Simulation summary

orthorhombic Li3CoO4 in Cmmm, lattice fixed to that of Li3IrO4
functional: r2SCAN
remark: without LO-TO splitting
highest zone-center phonon: 684 cm-1

Ta5Nb in Cmmm
functional: PBEsol
volume: 17.6 Å³/atom

tetragonal Cd4HgS5 in I-4m2
functional: r2SCAN
lowest optical phonon at the zone centre (negative if imaginary): 26.13 cm⁻¹

CuHg2AlS4 in I-4
functional: r²SCAN+D3(BJ)-ATM
volume: 21.6 Å³/atom

orthorhombic BaSrO4 in Amm2
functional: PBE0-1/3
calculated band gap: 5.68 eV

hexagonal BaBr2 in P-62m, -3% [1-100] uniaxial strain
functional: r2SCAN
energy relative to the unstrained cell: 3.119 meV/atom
uniaxial stress, positive in tension: -0.966 GPa

hexagonal Li3Sr3P2Sb in P-62m
functional: r2SCAN
calculated smallest direct gap: 1.464 eV

PdAuNiIn in Pmmm
functional: HSE06
density of states within about 0.2 eV of the Fermi level: 0.175 states/eV per atom
mean Fermi velocity: 6.024 10⁵ m/s

orthorhombic PbO in Pnma
functional: rVV10
remark: without LO-TO splitting
highest zone-center phonon: 470 cm-1

PrAuSn in P63mc
functional: PBEsol
formation energy: -0.80 eV/atom

tetragonal BaCaSn in P4/nmm
functional: PBEsol
remark: doubtful: the gap is so narrow that the bands may be crossed or inverted
calculated smallest direct gap: 0.071 eV

tetragonal Rb2AsCl5 in I4mm
functional: r²SCAN+D4
static dielectric constant: 7.1

tetragonal Ca3SnS4 in P4/mmm
functional: mBJ
hole mass (harmonic mean over directions): 0.137 m_e

tetragonal Ir4Co in I4/m
functional: SCAN+rVV10
volume: 13.0 Å³/atom

tetragonal HfCoGe2 in P4/nmm, biaxially strained by +3% in the (110) plane
functional: vdW-DF2
density of states within about 0.2 eV of the Fermi level: 0.531 states/eV per atom

rhombohedral Ga4SiGe3O14 in R-3m
functional: MACE-MPA-0 (machine-learned potential)
lowest optical phonon at the zone centre (negative if imaginary): -154.2 cm⁻¹

Ta2MnVPt4 in Cmmm
functional: HSE06
formation energy: -0.74 eV/atom

tetragonal BaCu2GaGe in I-4m2
functional: HSE06
density of states within about 0.2 eV of the Fermi level: 0.420 states/eV per atom

monoclinic Ag2Ga2SSe3 in C2, biaxially strained by +1.6% in the (001) plane
functional: LDA
lowest optical phonon at the zone centre (negative if imaginary): 38.19 cm⁻¹

tetragonal Hg5S2SeTe2 in I-4m2
functional: HLE17
calculated band gap: 0.00 eV

triclinic AlIn3P2AsSb in P1
functional: PBEsol+D3
remark: doubtful: it includes the strain energy of another functional's geometry
energy of mixing from In4P2AsSb and Al4P2AsSb in the I-4 structure: -0.351 meV/atom

orthorhombic Ca2HgF6 in Immm, biaxially strained by +2.4% in the (001) plane
functional: r2SCAN
lattice constant a: 3.959 Å
lattice constant b: 5.618 Å
lattice constant c: 11.37 Å
density: 5.187 g/cm³
mean distance to the nearest neighbour: 2.356 Å
shortest distance from F to its first shell of neighbours: 2.348 Å

hexagonal Nb3Co2Ga3 in P-62m
functional: HSE06
volume: 15.2 Å³/atom

tetragonal SrCaNb2N2O4 in I4mm
functional: PBEsol
electron effective mass: 0.57 m_e